Computed values

At the r2SCAN level, NaSbTeSe in P2/m shows an average electron effective mass of 0.18 mₑ. At the PBEsol level, SnPtS₄ in C2/m shows an average electron effective mass of 0.91 mₑ. At the SCAN level, NaLiSe in F-43m shows an average electron effective mass of 0.28 mₑ. At the PBEsol level, Ga3Al2PSb3As in Cm shows an average electron effective mass of 0.06 mₑ. According to r2SCAN, SnGe3Si8 in P1 (remark: doubtful) has an average electron effective mass of 0.26 mₑ. At the revPBE level, Zn₃CdO₄ in P-43m shows an average electron effective mass of 0.07 mₑ. According to vdW-DF-cx, a 2D sheet of chromium silicon telluride in R-3 (1L) has an average electron effective mass of 0.62 mₑ. According to PBEsol, Mg₂Ge₃O₈ in C2/m has an average electron effective mass of 0.33 mₑ. At the PBE+D3(BJ) level, InGaSe₂ in R3m shows an average electron effective mass of 0.07 mₑ. At the RPBE level, Pb₃S₂Se in P-3m1 (remark: doubtful) shows an average electron effective mass of 0.13 mₑ. At the vdW-DF-cx level, Y₂SiGeO₇ in Cm shows an average electron effective mass of 0.48 mₑ. At the PW91 level, Ca₂Ti₂O₅S in Amm2 shows an average electron effective mass of 0.88 mₑ.